We ran r²SCAN on Sc₂CsRbSe₄ (space group #187) and found that its directionally averaged hole effective mass (harmonic mean) is 0.504 m_0. We ran PBEsol on Al3InP2Sb2 (space group Cm) (remark: doubtful) and found that its directionally averaged hole effective mass (harmonic mean) is 0.357 m_0. When SnZnNa₂Se₂S₂ (space group #5) is calculated with AM05+U (remark: doubtful), the directionally averaged hole effective mass (harmonic mean) is 1.425 m_0. We ran SOGGA on MgAl2Se4 (space group I-4) and found that its directionally averaged hole effective mass (harmonic mean) is 0.957 m_0, its arithmetic mean of the Voigt and Reuss shear moduli is 18.42 GPa, its Young's modulus (Voigt–Reuss–Hill average) is 47.20 GPa, its elastic stiffness constant C11 is 52.06 GPa and its elastic stiffness constant C12 is 22.42 GPa. When Bi₃Al₅Se₃ (space group #25) is calculated with MS1, the directionally averaged hole effective mass (harmonic mean) is 0.135 m_0. We ran OFR2 on SnGe₅Se₅Te (space group #156) and found that its directionally averaged hole effective mass (harmonic mean) is 0.468 m_0. We ran LDA on MgBiAsO4 (space group Cm) and found that its directionally averaged hole effective mass (harmonic mean) is 3.243 m_0. When GaLiAg₂F₆ (space group #225) is calculated with MS2, the directionally averaged hole effective mass (harmonic mean) is 2.701 m_0. We ran r²SCAN on Li₄KCsAsP (space group #25) (remark: doubtful) and found that its directionally averaged hole effective mass (harmonic mean) is 0.509 m_0. We ran r²SCAN on Ga₅In₂P₇ (space group #160) and found that its directionally averaged hole effective mass (harmonic mean) is 0.315 m_0. We ran HSE06 on Zn₄STe₃ (space group #121) and found that its directionally averaged hole effective mass (harmonic mean) is 0.276 m_0, its arithmetic mean of the Voigt and Reuss shear moduli is 26.35 GPa, its Young's modulus (Voigt–Reuss–Hill average) is 67.79 GPa, its elastic stiffness constant C11 is 76.05 GPa, its elastic stiffness constant C12 is 41.34 GPa and its elastic stiffness constant C13 is 41.58 GPa. We ran HLE16 on Bi₂BeK₂Cs₂ (space group #160) (remark: doubtful) and found that its directionally averaged hole effective mass (harmonic mean) is 2.789 m_0.